* bare Mo(110) slab, surface Mo atom (bonded to 10 Mo, and to F of the adsorbate; 0.1 Å above the adsorbate-free surface's top heavy atom) beside reacted SiMe3F (split into C2H6FSi (on Mo) and CH3 (on Mo)), coverage 0.89 × 10¹⁴ cm⁻²: r²SCAN on r²SCAN+rVV10 geometries (remark: other products may be lower) ground-state Bader charge of Mo 0.16 e, q_Bader(Mo) with the core hole (hole charge included) -0.28 e